Q: What does rev-vdW-DF2 give for HfI4 adsorbed on bare Ir(111) (coverage 0.98 per nm², intact) (remark: the same calculation in r2SCAN+rVV10 missed its lab check; partly dissociated, with a bond stretched by over 18%; at best metastable, as a reacted form is lower in r2SCAN+rVV10)?
A: The adsorption energy (negative if bound) is -3.70 eV.

Task: estimate the PBEsol ΔSCF on r²SCAN+rVV10 geometries result for a surface Zr atom (bonded to 6 O; 1.4 Å below the adsorbate-free surface's top heavy atom) beside reacted SiMe3Cl (split into C3H9Si (on O) and Cl (on Zr)) on hydroxylated (-111) surface of monoclinic ZrO2 with 4.5 bridging OH groups per nm² (coverage = 0.75/nm2) (remark: its lab check passed, but had no case like this; its calibration, in a metal, may not carry over; other products may be lower; less sure for a transition metal in a compound).
Answer: core-level Zr 3d5/2 binding energy (from the vacuum level of the adsorbate-free surface, calibrated to one measured line) 186.12 eV

Task: estimate the r2SCAN result for monoclinic (P21/c) ZrO2 with Zn on 3.12% of the cation sites and compensating vacancies on 1.56% of the O sites (stress-free, one quasi-random Zr31ZnO63 cell).
Answer: mean static permittivity (at fixed strain) 20.0, lowest principal static permittivity (at fixed strain) 16.7, middle principal static permittivity (at fixed strain) 20.9 and highest principal static permittivity (at fixed strain) 22.3

Task: estimate the rev-vdW-DF2//r²SCAN+rVV10 result for the reaction SiCl2* → SiCl* + Cl* (decomposition of an adsorbed fragment; the group's Cl moves to a surface Si atom that is two bonds from its site) bridging the two atoms of one dimer (Si and Si) on otherwise clean silicon (001)-(2×1) surface (2.36 nm² surface cell) (remark: not checked against measurements; a state with two lone dangling bonds may have a lower, spin-polarized form).
Answer: reaction energy -0.02 eV